Task: estimate the LDA result for the CSi₃ (112̄0) surface (space group R3m, no. 160) (6.6 Å thin film).
Answer: computed band gap 0.00 eV

Task: estimate the PBE result for the HfTaC₂ (112̄0) surface (space group R3̄m, no. 166) (8.0 Å thin film).
Answer: density of states N(E) averaged over approximately EF ± 0.2 eV 0.272 states/eV per atom

As measured, LiNbO3 (R3c) has a smallest direct gap of 3.9 eV (single crystal, 298 K, direct transition).
Task: estimate the rev-vdW-DF2 result for ilmenite-type LiNbO3 (space group R-3).
Answer: computed min. direct gap 3.923 eV

Task: estimate the PBE+D3(BJ) result for TiAsCl (space group P3m1, no. 156) (-1% biaxial strain in the (0001) plane).
Answer: lattice parameter a 3.422 Å and c-axis length 5.941 Å

Q: What does B3LYP give for HZO (space group P4̄m2, no. 115)?
A: The computed maximum gap around the Fermi energy is 6.231 eV and the computed E_gap (HOMO-LUMO) is 6.231 eV.

Task: estimate the r2SCAN result for Zr substituting for Ca in Ca2Pd3Ge (space group R-3m) (25% Zr).
Answer: density of states N(E) averaged over approximately EF ± 0.4 eV 0.485 states/eV per atom

Task: estimate the MACE-MPA-0 (machine-learned potential) result for ScIn3Te4 (space group I-42m).
Answer: E_form -0.52 eV per atom

Q: What does PBE give for Ge₂Sn₃SiN₈ (space group Pm, no. 6) (remark: doubtful: it includes the strain energy of another functional's geometry)?
A: The E_form is 0.11 eV per atom.